When an individual Cu ad-atom on Cu(111) whose topmost layer has one in four atoms replaced by Sn is calculated with transition-state theory on r2SCAN+rVV10 (remark: not checked against measurements; the added element's arrangement is assumed; the prefactor is assumed, and may be tenfold off), the Γ_ex per path for adatom exchange with a surface atom at 25 °C is 6.8e-05 s⁻¹, the Γ_ex per path for adatom exchange with a surface atom at 100 °C is 0.15 s⁻¹, the Γ_ex per path for adatom exchange with a surface atom at 250 °C is 950 s⁻¹ and the Γ_ex per path for adatom exchange with a surface atom at 400 °C is 120000 s⁻¹.
We ran transition-state theory on RPBE with PBEsol's prefactor on the Ru monomer on Mo(110) with a quarter of the first-layer atoms replaced by Co (remark: not checked against measurements; the added element's arrangement is assumed; the prefactor is assumed, and may be tenfold off) and found that its Γ_ex per path for adatom exchange with a surface atom at 25 °C is 1.8e-06 s⁻¹, its Γ_ex per path for adatom exchange with a surface atom at 100 °C is 0.0080 s⁻¹, its Γ_ex per path for adatom exchange with a surface atom at 250 °C is 110 s⁻¹ and its Γ_ex per path for adatom exchange with a surface atom at 400 °C is 22000 s⁻¹.
When the Mo monomer on Ru(0001) with a quarter of the first-layer atoms replaced by Sn is calculated with transition-state theory on PBEsol (remark: not checked against measurements; the added element's arrangement is assumed; the prefactor is assumed, and may be tenfold off), the Γ_ex per path for adatom exchange with a surface atom at 25 °C is 1.9e-21 s⁻¹, the Γ_ex per path for adatom exchange with a surface atom at 100 °C is 8.9e-15 s⁻¹, the Γ_ex per path for adatom exchange with a surface atom at 250 °C is 3.7e-07 s⁻¹ and the Γ_ex per path for adatom exchange with a surface atom at 400 °C is 0.0061 s⁻¹.
We ran transition-state theory on PBEsol with r2SCAN+rVV10's prefactor on the Mo monomer on W(110) with a quarter of the first-layer atoms replaced by In (remark: not checked against measurements; the added element's arrangement is assumed; the prefactor is assumed, and may be tenfold off) and found that its Γ_ex per path for adatom exchange with a surface atom at 25 °C is 3.7e-29 s⁻¹, its Γ_ex per path for adatom exchange with a surface atom at 100 °C is 8.2e-21 s⁻¹, its Γ_ex per path for adatom exchange with a surface atom at 250 °C is 2.6e-11 s⁻¹ and its Γ_ex per path for adatom exchange with a surface atom at 400 °C is 5e-06 s⁻¹.
When a single Ru adatom on Ta(110) with Sn in a quarter of its top layer is calculated with transition-state theory on RPBE with r2SCAN+rVV10's prefactor (remark: not checked against measurements; the added element's arrangement is assumed; the prefactor is assumed, and may be tenfold off), the Γ_ex per path for adatom exchange with a surface atom at 25 °C is 0.048 s⁻¹, the Γ_ex per path for adatom exchange with a surface atom at 100 °C is 27 s⁻¹, the Γ_ex per path for adatom exchange with a surface atom at 250 °C is 37000 s⁻¹ and the Γ_ex per path for adatom exchange with a surface atom at 400 °C is 2e+06 s⁻¹.
When an individual Al adatom on the (100) face of aluminum is calculated with transition-state theory on PBEsol with r2SCAN+rVV10's prefactor (remark: the same calculation in r2SCAN+rVV10 missed its lab check on barriers; the prefactor is assumed, and may be tenfold off), the Γ_ex per path for adatom exchange with a surface atom at 25 °C is 1.2e+10 s⁻¹, the Γ_ex per path for adatom exchange with a surface atom at 100 °C is 4.5e+10 s⁻¹ and the Γ_ex per path for adatom exchange with a surface atom at 250 °C is 2e+11 s⁻¹.
We ran transition-state theory on PBEsol with r2SCAN+rVV10's prefactor on a single Ir adatom on Ir(111) with Ag in a quarter of its top layer (remark: not checked against measurements; the added element's arrangement is assumed; the prefactor is assumed, and may be tenfold off) and found that its Γ_ex per path for adatom exchange with a surface atom at 25 °C is 2.7e-10 s⁻¹, its Γ_ex per path for adatom exchange with a surface atom at 100 °C is 7.4e-06 s⁻¹, its Γ_ex per path for adatom exchange with a surface atom at 250 °C is 0.83 s⁻¹ and its Γ_ex per path for adatom exchange with a surface atom at 400 °C is 530 s⁻¹.
We ran transition-state theory on RPBE with r2SCAN+rVV10's prefactor on a single Pt adatom on Rh(100) (remark: the same calculation in r2SCAN+rVV10 missed its lab check on barriers; the prefactor is assumed, and may be tenfold off) and found that its Γ_ex per path for adatom exchange with a surface atom at 25 °C is 2.5e-06 s⁻¹, its Γ_ex per path for adatom exchange with a surface atom at 100 °C is 0.010 s⁻¹, its Γ_ex per path for adatom exchange with a surface atom at 250 °C is 130 s⁻¹ and its Γ_ex per path for adatom exchange with a surface atom at 400 °C is 24000 s⁻¹.
We ran transition-state theory on RPBE with PBEsol's prefactor on a single Mo atom adsorbed on Zr(0001) (remark: the same calculation in r2SCAN+rVV10 missed its lab check on barriers; the program warned about an electronic state; functionals disagree on its spin; the slab's magnetism may be an artefact; the prefactor is assumed, and may be tenfold off) and found that its Γ_ex per path for adatom exchange with a surface atom at 25 °C is 7100 s⁻¹, its Γ_ex per path for adatom exchange with a surface atom at 100 °C is 360000 s⁻¹, its Γ_ex per path for adatom exchange with a surface atom at 250 °C is 3.2e+07 s⁻¹ and its Γ_ex per path for adatom exchange with a surface atom at 400 °C is 3.8e+08 s⁻¹.
When the Ru monomer on Co(0001) with a quarter of the first-layer atoms replaced by Zr is calculated with transition-state theory on RPBE (remark: not checked against measurements; the added element's arrangement is assumed; the prefactor is assumed, and may be tenfold off), the Γ_ex per path for adatom exchange with a surface atom at 25 °C is 3.6e-07 s⁻¹, the Γ_ex per path for adatom exchange with a surface atom at 100 °C is 0.0026 s⁻¹, the Γ_ex per path for adatom exchange with a surface atom at 250 °C is 65 s⁻¹ and the Γ_ex per path for adatom exchange with a surface atom at 400 °C is 18000 s⁻¹.
When a single Mo atom adsorbed on Au(100) is calculated with transition-state theory on r2SCAN+rVV10 (remark: this method missed its lab check on barriers; the adatom is metastable, as it's lower once it enters or rearranges the surface; functionals disagree on its spin; the prefactor is assumed, and may be tenfold off), the Γ_ex per path for adatom exchange with a surface atom at 25 °C is 4.7e+08 s⁻¹, the Γ_ex per path for adatom exchange with a surface atom at 100 °C is 2.8e+09 s⁻¹, the Γ_ex per path for adatom exchange with a surface atom at 250 °C is 2.1e+10 s⁻¹ and the Γ_ex per path for adatom exchange with a surface atom at 400 °C is 6.6e+10 s⁻¹.